{"formula": "alpha′-FeCo (110) surface", "xc": "PET-MAD", "ΔE_ads of undissociated N2 (relaxed and computed with an ML potential) [eV]": -1.55}
{"formula": "Ni4SiB (114) surface", "sg": "Pnma, no. 62", "xc": "PET-MAD", "ΔE_ads of undissociated N2 (relaxed and computed with an ML potential) [eV]": -0.71}
{"formula": "Mn2Ga3", "sg": "P4/m", "case": "(121) surface", "xc": "PET-MAD", "ΔE_ads of undissociated N2 (relaxed and computed with an ML potential) [eV]": -0.94}
{"formula": "Hf4NiN2", "sg": "Cmcm", "case": "(130) surface", "xc": "PET-MAD", "ΔE_ads of undissociated N2 (relaxed and computed with an ML potential) [eV]": -2.87}
{"formula": "La2Rh5B4 (010) surface", "sg": "Fmmm, no. 69", "xc": "PET-MAD", "ΔE_ads of undissociated N2 (relaxed and computed with an ML potential) [eV]": -2.38}
{"formula": "CeRu3B2 (10-10) surface", "sg": "P6/mmm, no. 191", "xc": "PET-MAD", "ΔE_ads of undissociated N2 (relaxed and computed with an ML potential) [eV]": -1.53}
{"formula": "MnCo3Al2 (110) surface", "sg": "P4/mmm, no. 123", "xc": "PET-MAD", "ΔE_ads of undissociated N2 (relaxed and computed with an ML potential) [eV]": -1.08}